DFT results

Calculations on C substituting for In at the I1 intrinsic stacking fault on (0001) in indium mononitride (No. 186) (in the q = +1 charge state) with r2SCAN yield a Bader charge of C at the site nearest the fault plane of 1.19 e, a distance between carbon and its closest atom, for C on the site nearest the fault plane of 1.414 Å, a carbon Bader net charge away from the fault (bulk-like site) of 1.22 e and a nearest-neighbor distance of C far from the fault of 1.4 Å.
Calculations on an As dangling bond (backed by one Al, one Ga and one In) with added H near the interface of Al2O3 on As-terminated In0.5Ga0.5As(001) (1.1 Å into the In0.5Ga0.5As from interface 1, the upper As-terminated (001) face of In0.5Ga0.5As against Al2O3) with HISS (remark: one site in one model; shallow levels aren't counted; a lower structure may be missing) yield a sole stable charge state within the In<sub>0.5</sub>Ga<sub>0.5</sub>As band gap of 0.00 e.